## PuB₄O₈ (space group C2/c)
r2SCAN shifted to the HSE06 gap results
static refractive index n(0): 1.95
electronic dielectric constant: 3.80
index of refraction at 589 nm: 2.01
Δn (long-wavelength limit): 0.078
Δn(589 nm): 0.103
Abbe number: 16

## Rh₂Ta (space group Pnma)
r2SCAN results
ratio of absorption cross-section to particle volume for a small sphere suspended in water at wavelengths of 400 to 700 nm: 8.4 μm²/μm³
ratio of absorption cross-section to particle volume for a small sphere suspended in water at wavelengths of 700 to 1350 nm: 4.1 μm²/μm³

## Ga₄Ir₄Sr₃ (space group I-43m)
r2SCAN results
cell volume per atom: 21 Å3/atom

## IrRu₃La₈ (space group Cm)
r2SCAN results
partial DOS of La 5d states at EF per eV and La atom: 0.73
partial DOS of La 4f states at EF per eV and La atom: 0.054
partial DOS of Ru 4d states at EF per eV and Ru atom: 0.15
partial DOS of Ir 5d states at EF per eV and Ir atom: 0.11

## Tc2Br8F (space group P-1)
r2SCAN+rVV10 results
n(Tc 4d) per atom summed over filled states: 5.2
centre of gravity of the occupied Tc 4d states with respect to the Fermi energy: -3.16 eV
n(Br 4p) per atom summed over filled states: 5.2
centre of gravity of the occupied Br 4p states with respect to the Fermi energy: -2.29 eV
n(F 2p) per atom summed over filled states: 5.6
centre of gravity of the occupied F 2p states with respect to the Fermi energy: -5.67 eV

## In₂Zn₉Y₃ (space group Immm)
r2SCAN results
reflectivity at 450 nm: 54 %
reflectivity at 550 nm: 57 %
reflectivity at 633 nm: 60 %
reflectivity at 650 nm: 61 %

## OsAsSe (space group P2₁/c)
r2SCAN results
n(Se 4p) per atom summed over filled states: 4.1
centre of gravity of the occupied Se 4p states with respect to the top of the valence band: -4.62 eV

## Pd₂RhY₃ (space group Cmmm)
r2SCAN results
interband ε2 at 3 eV: 6.6
interband ε2 at 5 eV: 9.6

## TiHgK₂S₄ (space group I-4)
r2SCAN+rVV10 results
heat of formation: -1.2 eV/atom

## Y₆Se₅S (space group C2/m)
r2SCAN results
heat of formation: -2.1 eV/atom

## Ba2In3Ga4Sn (space group P-4m2)
r2SCAN results
cell volume per atom: 27 Å3/atom

## Al₂W₅V (space group P-4m2)
r2SCAN results
G-modulus: 144 GPa
E: 364 GPa
Poisson's ratio: 0.26
ρ: 14.1 g cm⁻³
bulk modulus B: 253 GPa
universal anisotropy index A^U: 0.23

## UKCsF₆ (space group P312)
r2SCAN+U results
magnetic moment per atom: 0.2 μB per atom

## Y₃TbLi₄S₈ (space group R-3m)
r2SCAN results
n-type DOS effective mass: 1.2 m_0
effective conduction band density of states (300 K): 3.4e+19 cm^-3
E_CB2 − E_CB1: 0.00 eV
hole mass: 0.97 m_0
m*_DOS,h: 2.7 m_0
valence band effective density of states Nv at room temperature: 1.1e+20 cm^-3

## Ni₉Cr₂Mo (space group P4/mmm)
r2SCAN results
magnetic moment per atom: 0.5 μB per atom

## barium zinc fluoride (space group Cmc2₁)
r2SCAN results
conduction-band effective mass along c: 0.51 m_0
electron mass parallel to the a-axis: 0.53 m_0
electron effective mass me* along the b direction: 0.58 m_0

## CoUAs₂ (space group P4/nmm)
r2SCAN results
optical dielectric constant (real part, 633 nm): 2.0
ε2 at 633 nm: 20

## Fe₁₂Er₂P₇ (space group Pm)
r2SCAN results
cell volume per atom: 13 Å3/atom

## SnTaHf₂ (space group P4/mmm)
r2SCAN results
optical dielectric constant (real part, 633 nm): 4.6
ε2 at 633 nm: 19

## GaCuPd₂Sc₄ (space group R-3m)
r2SCAN results
optical dielectric constant (real part, 633 nm): -1.7
ε2 at 633 nm: 7.9

## In₃Ti₄Zr (space group P4/mmm)
r2SCAN results
resistivity × MFP, worst axis: 82.5 ×10⁻¹⁶ Ω m²

## MnAg₃S₄ (space group I-42m)
r2SCAN results
resistivity × MFP, worst axis: 61.2 ×10⁻¹⁶ Ω m²
charge-current spin polarization Pj: 100 %

## YSc2N3 (space group Immm)
r2SCAN shifted to the HSE06 gap results
na(589 nm): 3.25
nb(589 nm): 3.44
refractive index at 589 nm for light polarized along c: 3.31

## YCeRb₂Se₄ (space group P2/m)
r2SCAN+rVV10 results
principal component of the electric field gradient at the yttrium site: 1.63 ×10²¹ V/m²
asymmetry parameter η of the Y EFG tensor: 0.03